First-principles data

We ran r²SCAN with HSE06 band edges on the point defect Ge_Mg in trigonal MgGeTeO6 (space group P-31c) (remark: further charges may be stable) and found that its emission width at 300 K (hole capture at charge 0) is 0.63 eV.